Calculated properties

M-phase (P21/c) HfO2 (-111) film with 6 layers of metal ions and vacuum on both sides, bare, doped with 2 Dy for Hf and 1 O vacancy per 44 Å² cell, dopants in the middle layers by r2SCAN+rVV10 (remark: not checked against measurements) => mean CN_eff(Dy) 6.4, mean Dy–ligand bond length 2.260 Å, mean Dy Bader charge 2.10 e, smallest dysprosium–dysprosium spacing 3.54 Å, separation of the closest Dy–V_O pair 1.95 Å, mean change of the bond vectors well away from the dopants 0.06 Å